Simulation summary

formula	space group	case	theory	remark	E_f [eV]
Hf2S2SeTe	P1	neutral Li interstitial (Li_i), relative to the pure elements, supercell of 24 atoms	rVV10	doubtful: it relaxed to a cell whose proportions differ from the given one's by over 8%	-1.4
Zr2N2O	I4/mmm	neutral Zr interstitial, 25-atom cell, from the pure elements	HSE06	doubtful: it includes the strain energy of another functional's geometry	2.4
IrCuIn4	P4/mmm	neutral Cu vacancy, 24-atom cell, from the pure elements	HSE06	doubtful: it includes the strain energy of another functional's geometry	0.4
YCu6O8Cl	Fm-3m	neutral Cu vacancy (V_Cu), relative to the pure elements, supercell of 32 atoms	HSE06	doubtful: it includes the strain energy of another functional's geometry	2.4
CaMg6Cu6	C2/m	neutral Cu vacancy (V_Cu) (site 2 of 2), relative to the pure elements, supercell of 26 atoms	r²SCAN+D3(BJ)	doubtful: it includes the strain energy of another functional's geometry	1.3
RuTlOCl4	-	neutral Ru vacancy (V_Ru) in a sheet, relative to the pure elements, supercell of 28 atoms	HSE06	doubtful: it includes the strain energy of another functional's geometry	5.6
AcOH	R-3m	neutral Ac vacancy (V_Ac), relative to the pure elements, supercell of 24 atoms	PBEsol	-	11.4
TiRh2Ni	P4/mmm	neutral Ni vacancy, 32-atom cell, from the pure elements	HSE06	doubtful: it includes the strain energy of another functional's geometry	2.3
InAl3P2As2	P1	neutral Al vacancy (site 1 of 3), 32-atom cell, from the pure elements	r2SCAN	doubtful	4.0
CaH2O2	P21/c	neutral H vacancy (site 2 of 2), 40-atom cell, from the pure elements	r2SCAN	-	2.7
Ta3NbMoS10	R3m	neutral S vacancy (V_S) (site 4 of 10), relative to the pure elements, supercell of 45 atoms	PET-OMat-S (machine-learned potential)	doubtful: it includes the strain energy of another functional's geometry	3.0
CaRh4P3	P4/mmm	neutral P on the Ca site (P_Ca), relative to the pure elements, supercell of 32 atoms	PBEsol	-	3.8